Computed values

PET-MAD-S 1.6 (machine-learned potential) run on MgBe₂Se₃ (Cc, no. 9) finished: cell volume per atom = 19.9 A^3/atom
r²SCAN0 run on CaAuP (P6₃/mmc, no. 194) finished: calculated maximum bandgap in the neighbourhood of the Fermi energy = 0.435 eV, calculated energy gap between occupied and unoccupied states = 0.435 eV
r²SCAN run on Sc2BiSe (C2/m) finished: bulk modulus K = 73 GPa
HSE06 run on Ca₂Pd₆Si (0001) (R3̄m, no. 166), 10.1 Å film finished: density of states N(E) averaged over approximately EF ± 0.2 eV = 0.243 states/eV per atom
r²SCAN run on Y₈PtGe₃Te₄ (R3̄m, no. 166) finished: lattice constant a = 8.453 angstrom, c-axis length = 21.37 angstrom
BEEF-vdW run on ordered Sn₁.₅Si₁.₅N₄ (C2, no. 5), Si-site Al (site 2 of 2), 1 in 6 (remark: doubtful: it includes the strain energy of another functional's geometry) finished: substitution energy = 0.09 eV
TM run on Sr₂TlInI₆ (R3, no. 146), neutral I self-interstitial, 30-atom cell finished: total spin moment per cell = 0.990 μ_B, highest spin magnetic moment among all atomic sites = 0.294 μ_B
r²SCAN run on V₃Al (P4/mmm, no. 123), vanadium-site Cr (9-fold site), 1 in 24 finished: lattice constant a = 3.063 angstrom, c-axis length = 5.831 angstrom, mean dopant–neighbour distance over the 9 closest atoms = 2.583 angstrom, per-atom volume change ΔV/V0 = -0.508 %
vdW-DF3-opt1 run on CaZrIr₂Al (100) (I4̄m2, no. 119), 4.2 Å film (remark: doubtful) finished: density of states N(E) averaged over approximately EF ± 0.2 eV = 0.724 states/eV per atom
r²SCAN run on Ti₇VMo₄Co₄ (Immm, no. 71), close pair finished: shortest V–V distance = 3.016 angstrom
r²SCAN run on In5GaPSb5 (Cm), neutral Sb vacancy (site 2 of 5), 36-atom cell finished: calculated maximum bandgap in the neighbourhood of the Fermi energy = 0.254 eV, calculated energy gap between occupied and unoccupied states = 0.000 eV
LDA run on Cu4NiAgAl6 (I4/mmm) (remark: doubtful: it includes the strain energy of another functional's geometry) finished: heat of formation = -0.22 eV per atom
r²SCAN+D3(BJ) run on AgAlSiSe₄ (I4̄, no. 82) finished: hole effective mass (harmonic mean over directions) = 0.913 mₑ
HSE06 run on VPt (P4/mmm), (101) surface, 19.8 Å film finished: density of states N(E) averaged over approximately EF ± 0.2 eV = 0.602 states/eV per atom
r²SCAN+rVV10 run on As2O3 (C2), Pb substituting for As, 1 in 12 (remark: doubtful: it includes the strain energy of another functional's geometry) finished: substitution energy = 1.51 eV
HSE06 run on fergusonite LaNbO₄ (110) (C2/c, no. 15), 9.8 Å film finished: surface energy σ = 0.95 J m⁻²
LDA run on Y₃AlC₃ (Pmma, no. 51) finished: density of states N(E) averaged over approximately EF ± 0.4 eV = 0.320 states/eV per atom
PET-MAD-S 1.6 (machine-learned potential) run on Sc5ZrSb6 (C2/m), (010) surface, 18.4 Å film finished: surface energy σ = 1.08 J m⁻²
HSE06 run on ZnIn₃AsSe₄ (P1, no. 1) finished: calculated maximum bandgap in the neighbourhood of the Fermi energy = 1.671 eV, calculated energy gap between occupied and unoccupied states = 1.671 eV
PBEsol run on Ba₃As₂Bi (P6̄2m, no. 189) finished: cell volume per atom = 38.2 A^3/atom
PBEsol+DMFT run on PtNi₃ (I4/mmm, no. 139) finished: long-time d-shell moment in the paramagnet (maximum over sites) = 0.333 μ_B, largest equal-time local magnetic moment of any d shell = 1.057 μ_B, quasiparticle mass renormalization = 2.015
PET-MAD-S 1.6 (machine-learned potential) run on MgCd3Te4 (Cm), (010) surface, 11.5 Å film finished: surface energy σ = 0.28 J m⁻²
mTASK run on ordered Cd₀.₅Zn₀.₅Se (Pmn2₁, no. 31) finished: hole effective mass (harmonic mean over directions) = 0.339 mₑ
HISS run on Pd₅Se (010) (C2/m, no. 12), 10.8 Å film (remark: doubtful: it includes the strain energy of another functional's geometry) finished: surface energy σ = 0.97 J m⁻²
HSE06 run on Ag2HgSiS3Te (Cm) finished: cell volume per atom = 24.6 A^3/atom
LDA run on GeSiC (P1, no. 1), Ge-site Pb (site 3 of 4), 1 in 8 finished: density of states N(E) averaged over approximately EF ± 0.4 eV = 0.153 states/eV per atom
HSE06 run on ZrPtZnIn (F-43m), (110) surface, 4.6 Å film finished: density of states N(E) averaged over approximately EF ± 0.2 eV = 0.720 states/eV per atom
PBEsol run on stannite-type Cu₂ZnSiTe₄, Cu-site In, 1 in 8 finished: calculated energy gap between occupied and unoccupied states = 0.000 eV
PBEsol run on Y₃Sc₂InN₆ (100) (C2/m, no. 12), 10.0 Å film finished: surface energy σ = 2.42 J m⁻²
PBEsol run on Cr₂Rh₃Zn (P4/mmm, no. 123) (remark: without LO-TO splitting) finished: maximum zone-center phonon frequency (no LO-TO splitting) = 263 cm-1
r²SCAN+SOC run on MoPt₁₂In₃ (P4/mmm, no. 123), neutral Pt monovacancy (site 2 of 5), 32-atom cell finished: density of states N(E) averaged over approximately EF ± 0.4 eV = 0.617 states/eV per atom
PBEsol run on Zr₃PtPd₂Al₃ (101̄0) (P6̄2m, no. 189), 6.0 Å film finished: density of states N(E) averaged over approximately EF ± 0.2 eV = 0.800 states/eV per atom